Simulation summary

Compound	Symmetry	System	Theory	Remark	Result	experiment
Ti9In3O2	P-3m1	-	optB86b-vdW+U	-	electronic DOS in a window of about ±0.4 eV centered on the Fermi energy 0.920 states/eV per atom	-
Ba3V2O8	R-3m	Sr substituting for Ba (10-fold site), 8.33% Sr	rVV10	-	calculated maximum gap around the Fermi energy 3.820 eV; calculated energy separation between the highest filled and lowest empty states 3.820 eV	undoped Ba3V2O8 (rhombohedral, R-3m): optical gap = 4.0 eV (fundamental absorption boundary, optical absorption)
Mg2Au3Bi	P4/mmm	(101) surface, 12.7 Å film	DFT-HSE06	doubtful: it includes the strain energy of another functional's geometry	γ_surf 0.87 J m⁻²	-
Ti8In	I4/mmm	-	DFT-r2SCAN	-	electronic DOS in a window of about ±0.4 eV centered on the Fermi energy 1.152 states/eV per atom	-